hexagonal AlN (P63mc) with Te substituting for 6.25% of the N atoms (3.0×10²¹ cm⁻³), without spin-orbit coupling, periodic arrangement of neutral dopant atoms, undoped bulk r2SCAN cell dimensions by TASK on r²SCAN geometries (remark: not checked against measurements; the structure may be peculiar to so small a cell) => calculated mean energy of the majority-spin Te p level in the gap (above the valence band edge) 1.00 eV, calculated bottom of the majority-spin Te p level in the gap (above the valence band edge) 0.81 eV, calculated top of the majority-spin Te p level in the gap (above the valence band edge) 1.38 eV, filling of the majority-spin Te p level in the gap 100 %, share on Te of the majority-spin Te p level in the gap 48 %